| Crystal | System | Theory | Remark | Binding energy of the Ir 4f7/2 photoemission line (zero at the Fermi level, calibrated using one measured line) [eV] | E_B(Ir 4f7/2) − E_B(substrate Ir 4f7/2) [eV] | ΔBE_initial(Ir 4f7/2) vs. substrate peak [eV] | ΔBE_final(Ir 4f7/2) vs. substrate peak [eV] |
|---|---|---|---|---|---|---|---|
| clean Ir(111) surface | surface Ir atom (bonded to 9 Ir, and to O of the adsorbate; 0.1 Å above the adsorbate-free surface's top heavy atom) beside reacted HCHO (split into CHO (on Ir) and H (on Ir)), coverage 0.98 per nm² | r²SCAN ΔSCF on r²SCAN+rVV10 geometries | other products may be lower | 60.64 | -0.17 | -0.21 | 0.04 |